{"formula": "LaPt2Mg2 intermetallic", "sg": "P4/mmm, #123", "xc": "DFT (PBEsol)", "softest optical mode frequency at q = 0 (negative if unstable) [cm-1]": 63.06, "e-ph resistivity at 300 K (I ∥ ab) [μΩ·cm]": 16.02, "ρc (phonon-limited, 300 K) [μΩ·cm]": 24.31, "electron-phonon coupling parameter": 0.349, "electronic mean free path at T = 300 K [nm]": 8.492}
{"formula": "CaPb4Se4S", "sg": "I4/m, #87", "xc": "DFT (PBEsol)", "harmonic mean of the directional hole effective masses [m_0]": 0.254, "Voigt–Reuss–Hill shear modulus [GPa]": 29.81, "Young's modulus E in the Hill approximation [GPa]": 75.69, "c11 [GPa]": 119.4, "c12 [GPa]": 29.57, "c13 [GPa]": 14.14}
{"formula": "InSbTeO6", "sg": "P312", "xc": "DFT-LDA", "remark": "doubtful: it relaxed to a cell whose proportions differ from the given one's by over 8%", "formation energy per atom [eV/atom]": -1.3}
{"formula": "silver tantalum chloride (AgTaCl6)", "sg": "R-3, #148", "case": "under 1 GPa pressure", "xc": "PET-OMAD-S (machine-learned potential)", "remark": "without LO-TO splitting", "highest Γ-point phonon frequency [cm-1]": 371}